r2SCAN run on cubic SnNiIn in #216 finished: formation energy = -0.20 eV per atom
r2SCAN run on orthorhombic Tl2Pt2AgLa in #66 finished: formation energy = -0.28 eV per atom